r²SCAN run on Gd2RuO6 in C2/c finished: bandgap pressure coefficient α_P = -3.6 meV/GPa, calculated bandgap volume deformation potential α_V = 0.44 eV, calculated dE_g^dir/d ln V = 0.51 eV, d ln M/d ln V = 0.04, modulus of hydrostatic compression = 125 GPa
r²SCAN run on LaCuZn₂ in F4̄3m finished: D(E_F) = 0.37 per eV per atom
HSE06 run on Sr2PtScO6 in C2/m finished: largest magnitude of the magnetisation integrated over one Pt-centred atomic sphere = 0.38 Bohr magnetons, largest magnitude of the magnetisation integrated over one O-centred atomic sphere = 0.12 Bohr magnetons
r²SCAN+rVV10 run on CsIn2PuCl6 in P1 finished: d_NN(Pu–Cl) = 2.72 Å, d_NN(In–Cl) = 2.83 Å, d_NN(Cs–Cl) = 3.33 Å
r²SCAN run on WPd₁₂In₃ in P4/mmm finished: reflectance at 450 nm = 60 %, reflectance at 550 nm = 61 %, reflectance at 633 nm = 66 %, reflectance at 650 nm = 67 %
r²SCAN+rVV10 run on KTl₂Pa₃S₈ in R3m finished: d_NN(Pa–S) = 2.67 Å, d_NN(Tl–S) = 2.94 Å, d_NN(K–S) = 3.05 Å
r²SCAN run on Pd₂CuAl in P4/mmm finished: CIE 1976 lightness = 81, a* = -1, b* = 8, CIELAB chroma = 8
r²SCAN+rVV10 run on GaAlS₃ in C2/m finished: hole eff. mass (b direction) = 2.4 m_e, hole mass m_h at 10 degrees from [101̄] = 4.3 m_e, hole mass m_h at 22 degrees from [101] = 14 m_e
HSE06 run on LaCmO₂Br₂ in P4mm finished: calculated smallest direct gap = 5.32 eV, calculated band-gap energy (incl. SOC) = 4.76 eV
r²SCAN run on Mo₃N₂ in R3̄c finished: mean Bader basin volume V_Bader of Mo = 13.2 Å³, mean Bader basin volume V_Bader of N = 8.6 Å³
r²SCAN run on VSn2 in Fddd finished: D(E_F) = 0.47 per eV per atom
r²SCAN run on Ag₂HgGeF₈ in P2/m finished: d_NN(Ge–F) = 1.80 Å, d_NN(Hg–F) = 2.03 Å, d_NN(Ag–F) = 2.43 Å
r²SCAN+rVV10 run on MnSiS₄ in C2/m finished: average Mn Bader charge = 1.34 e, average Si Bader charge = 2.54 e, average S Bader charge = -0.97 e
r²SCAN run on ThCd₃ in P6₃/mmc finished: D(E_F) = 0.46 per eV per atom
r²SCAN run on CsNaHfO₃ in Cmcm finished: conduction-band effective mass = 0.48 m_e
r²SCAN run on CaRhSbO₆ in P3̄1c finished: density of states at the Fermi energy including spin-orbit interaction = 0.21 per eV per atom
r²SCAN run on La4ZnC in C2/c finished: plasma energy = 1.82 eV, Fermi velocity v_F (rms) = 2.12 ×10⁵ m/s, resistivity–mean free path product (ρλ) = 33.8 ×10⁻¹⁶ Ω m², ħω_p,min = 1.61 eV, max. plasma freq. = 2.11 eV, electrical resistivity times electron mean free path (ρ·λ) for transport along the best axis = 25.9 ×10⁻¹⁶ Ω m²
r²SCAN+rVV10 run on C₂₄H₃₆N₂O₆ in P1̄ finished: average C Bader charge = 0.15 e, average H Bader charge = 0.18 e, average O Bader charge = -1.28 e, average N Bader charge = -1.19 e
r²SCAN run on Mg₅Bi in R32 finished: reflectance at 450 nm = 82 %, reflectance at 550 nm = 83 %, reflectance at 633 nm = 83 %, reflectance at 650 nm = 83 %
HSE06 run on FeF₄ in P2₁2₁2₁ finished: largest magnitude of the magnetisation integrated over one Fe-centred atomic sphere = 3.20 Bohr magnetons
r²SCAN+rVV10 run on YAuBi₂ in I4/mmm finished: Fermi-level DOS projected onto Y 4d orbitals (per eV per Y atom) = 0.38, Fermi-level DOS projected onto Au 5d orbitals (per eV per Au atom) = 0.065, Fermi-level DOS projected onto Bi 6s orbitals (per eV per Bi atom) = 0.032, Fermi-level DOS projected onto Bi 6p orbitals (per eV per Bi atom) = 0.44
r²SCAN+rVV10 run on LiBaUTe₃ in Cmcm finished: number of electrons in occupied 5p states per Ba atom = 6.0, Ba 5p-band center vs. E_F (occupied states) = -14.34 eV, number of electrons in occupied 6d states per U atom = 2.1, number of electrons in occupied 5f states per U atom = 3.2, U 5f-band center vs. E_F (occupied states) = -0.36 eV, number of electrons in occupied 5s states per Te atom = 1.7
r²SCAN run on Rb3In(OH)6 in R-3c finished: density-of-states mass of conduction electrons = 0.47 m_e, electron effective density of states (Nc) at 300 K = 8e+18 per cm³, energy separation to the next conduction band = 1.72 eV, hole mass = 7.1 m_e, effective hole mass for density of states calculations = 11 m_e, N_V (300 K) = 9.5e+20 per cm³
HSE06 run on CuMgP2O7 in P-1 finished: calculated smallest direct gap = 4.24 eV